Relaxed structures from a DFT study of the reaction BH3(g) → BH2* + H* (dissociative adsorption) at the two atoms of one dimer (bare Ge and bare Ge) on clean Ge(001)-2×1

They can include metastable forms and reference structures, such as a clean host or a free molecule. Learned potentials proposed many of the starting structures, and made any amorphous part.

A slab (BGe112H35), relaxed in r2SCAN+rVV10 with the first 64 atoms held:
148
Lattice="16.001 0 0 0 16.001 0 0 0 25" pbc="T T F"
H 2 0.829 6
H 6 0.829 6
H 10.001 0.829 6
H 14.001 0.829 6
H 2 3.171 6
H 6 3.171 6
H 10.001 3.171 6
H 14.001 3.171 6
H 2 4.829 6
H 6 4.829 6
H 10.001 4.829 6
H 14.001 4.829 6
H 2 7.171 6
H 6 7.171 6
H 10.001 7.171 6
H 14.001 7.171 6
H 2 8.83 6
H 6 8.83 6
H 10.001 8.83 6
H 14.001 8.83 6
H 2 11.172 6
H 6 11.172 6
H 10.001 11.172 6
H 14.001 11.172 6
H 2 12.83 6
H 6 12.83 6
H 10.001 12.83 6
H 14.001 12.83 6
H 2 15.172 6
H 6 15.172 6
H 10.001 15.172 6
H 14.001 15.172 6
Ge 2 2 7
Ge 6 2 7
Ge 10.001 2 7
Ge 14.001 2 7
Ge 2 6 7
Ge 6 6 7
Ge 10.001 6 7
Ge 14.001 6 7
Ge 2 10.001 7
Ge 6 10.001 7
Ge 10.001 10.001 7
Ge 14.001 10.001 7
Ge 2 14.001 7
Ge 6 14.001 7
Ge 10.001 14.001 7
Ge 14.001 14.001 7
Ge 0 2 8.414
Ge 4 2 8.414
Ge 8.001 2 8.414
Ge 12.001 2 8.414
Ge 0 6 8.414
Ge 4 6 8.414
Ge 8.001 6 8.414
Ge 12.001 6 8.414
Ge 0 10.001 8.414
Ge 4 10.001 8.414
Ge 8.001 10.001 8.414
Ge 12.001 10.001 8.414
Ge 0 14.001 8.414
Ge 4 14.001 8.414
Ge 8.001 14.001 8.414
Ge 12.001 14.001 8.414
Ge 4.046 0 9.818
Ge 7.962 0 9.819
Ge 12.031 -0.001 9.835
Ge 15.968 0 9.832
Ge 4.03 4 9.832
Ge 7.961 3.995 9.821
Ge 12.043 3.997 9.811
Ge 15.955 4.001 9.817
Ge 4.047 8.001 9.818
Ge 7.979 8 9.824
Ge 12.032 8 9.836
Ge 15.965 8.001 9.839
Ge 4.029 12.001 9.832
Ge 7.961 12.007 9.821
Ge 12.044 12.004 9.811
Ge 15.955 12 9.817
Ge 2.019 0.001 11.143
Ge 1.98 4.001 11.146
Ge 10.008 3.988 11.119
Ge 2.02 8.001 11.145
Ge 1.979 12 11.146
Ge 10.008 12.013 11.119
Ge 9.983 0 11.158
Ge 9.997 8 11.175
Ge 6.005 0 11.322
Ge 14.001 0 11.34
Ge 6.001 3.996 11.334
Ge 13.997 4.003 11.32
Ge 6.014 8 11.314
Ge 6 12.005 11.334
Ge 13.998 11.998 11.321
Ge 13.995 8 11.353
Ge 2.002 2 12.534
Ge 10.006 2.009 12.532
Ge 2.001 6.001 12.536
Ge 10.035 5.96 12.512
Ge 2.001 10 12.537
Ge 10.035 10.04 12.51
Ge 2.001 14.002 12.533
Ge 10.006 13.992 12.535
Ge 6.004 1.996 12.793
Ge 14.002 2.006 12.788
Ge 5.996 6.004 12.783
Ge 13.989 5.988 12.806
Ge 5.996 9.997 12.782
Ge 13.989 10.012 12.806
Ge 6.003 14.005 12.793
Ge 14.003 13.994 12.788
Ge 3.916 1.869 14.126
Ge 8.095 1.861 14.129
Ge 0.087 2.131 14.126
Ge 11.918 2.137 14.129
Ge 11.888 5.823 14.125
Ge 0.086 5.867 14.129
Ge 8.109 6.029 14.08
Ge 3.915 6.135 14.132
Ge 3.916 9.869 14.132
Ge 8.11 9.971 14.078
Ge 0.085 10.13 14.129
Ge 11.886 10.179 14.125
Ge 0.088 13.866 14.127
Ge 11.92 13.865 14.13
Ge 3.914 14.135 14.127
Ge 8.093 14.14 14.13
Ge 11.023 0 14.905
Ge 3.021 4.001 14.914
Ge 0.984 7.999 14.916
Ge 3.02 12.003 14.914
Ge 0.982 15.999 14.911
Ge 9.022 3.951 14.975
Ge 11.159 8.001 15.004
Ge 9.021 12.049 14.973
Ge 8.685 8 15.412
Ge 3.373 0.002 15.742
Ge 8.633 0 15.741
Ge 0.631 3.998 15.742
Ge 3.377 8.002 15.749
Ge 0.631 11.998 15.742
Ge 11.419 3.983 15.786
Ge 11.418 12.019 15.785
H 11.295 8 16.712
B 9.973 8.005 17.084
H 9.913 6.96 17.664
H 9.915 9.056 17.652
